DFT results

Re2S2SeTe (space group Pm) by r2SCAN+SOC → density of states N(E) averaged over approximately EF ± 0.2 eV 0.303 states/eV per atom
EuPdRuGe₂ (europium palladium ruthenium germanide) (space group I-4m2) by PBEsol+SOC (remark: doubtful: the average over energy may be far from the value at the Fermi level itself, and can even change the other way) → density of states N(E) averaged over approximately EF ± 0.2 eV 1.169 states/eV per atom